Q: What does PBEsol give for B at the C position (B_C) in siderite (FeCO3) (12.5% B doping)?
A: The electronic density of states near the Fermi level (within about 0.4 eV) is 0.626 states/eV per atom, the spin polarization near E_F is -99.90 %, the total magnetic moment per cell is 33 μB and the max. atomic spin moment m_s is 3.673 μB.

Q: What does PBE give for Sc substituting for Y (10-fold site) in Y5Ir3 (P4/ncc) (1 in 20)?
A: The electronic density of states near the Fermi level (within about 0.4 eV) is 0.685 states/eV per atom.